Simulation summary

Calculations on the reaction H* + H* → H2(g) (recombinative desorption) at neighbouring atoms of two dimers in one row (Si-H and Si-H) on otherwise clean Si0.5Ge0.5(001)-2×1, strained to the lattice of Si (−2.0%) (2.36 nm² cell) with transition-state theory on r²SCAN+rVV10 (remark: this method missed its lab check on barriers; a higher saddle may lie on the way; one random arrangement of the alloy) yield a common logarithm of the reaction rate constant over the barrier (s⁻¹) at T = 400 °C of -5.2, a common logarithm of the reaction rate constant over the barrier (s⁻¹) at T = 600 °C of -0.7, a common logarithm of the reaction rate constant over the barrier (s⁻¹) at T = 800 °C of 2.1 and a common logarithm of the reaction rate constant over the barrier (s⁻¹) at T = 1000 °C of 4.0. Calculations on the reaction SiH3* + H* → SiH2* + H2(g) (elimination from an adsorbed fragment; the group's H leaves with the other site's H, and its Si atom bonds to that site) at neighbouring atoms of two dimers in one row (Si-SiH3 and Si-H) on Si(001)-(2×1):H surface, apart from the reacting sites (2.36 nm² simulation cell) with transition-state theory on HSE06-D3(BJ)//r²SCAN+rVV10 (remark: not checked against measurements) yield a common logarithm of the reaction rate constant over the barrier (s⁻¹) at T = 400 °C of -10.2, a common logarithm of the reaction rate constant over the barrier (s⁻¹) at T = 600 °C of -4.9, a common logarithm of the reaction rate constant over the barrier (s⁻¹) at T = 800 °C of -1.6 and a common logarithm of the reaction rate constant over the barrier (s⁻¹) at T = 1000 °C of 0.7. Calculations on the reaction O-Zr(C5H5)(NMe2)2* + O3 → O-Zr(C5H5)(NMe2)(NMeCH2-OOOH)* (oxidant's insertion; following O-H* + ZrCp(NMe2)3 → O-Zr(C5H5)(NMe2)2* + HNMe2; the grafted Zr is bonded to one O of the surface) on SiO2(101) surface (α-cristobalite) bearing 4.9 OH/nm² as single silanols (1.63 nm² simulation cell) with transition-state theory on r²SCAN+rVV10 (remark: not checked against measurements; a lower path may exist; an electron probably moves on adsorption; one determinant describes ozone poorly; the surface has already gained unpaired spins) yield a lg(k/s⁻¹), adsorbed state → TS, at 100 °C of 6.5, a lg(k/s⁻¹), adsorbed state → TS, at 200 °C of 7.7, a lg(k/s⁻¹), adsorbed state → TS, at 300 °C of 8.4 and a lg(k/s⁻¹), adsorbed state → TS, at 400 °C of 9.0.